ωB97X-D3(BJ) gives the gas-phase abstraction Pt(CH3)2(cod) + NH2 → Pt(cyclo[CH2CH2CHCHCH2CHCHCH])(CH3)2 + NH3 (cod: 1,5-cyclooctadiene) a Hirshfeld charge on the Pt in the first product of 0.35 e, a N-H distance (new bond in the second product) of 1.01 Å, a N-H Mayer bond order (new bond in the second product) of 1.00 and a Hirshfeld charge on the N in the second product of -0.33 e.